Simulation summary

## NbW₃S₇Se (No. 156), P substituting for S (P_S) (site 6 of 7), substitution level 1/21
rev-vdW-DF2 results
density of states N(E) averaged over approximately EF ± 0.4 eV: 0.311 states/eV per atom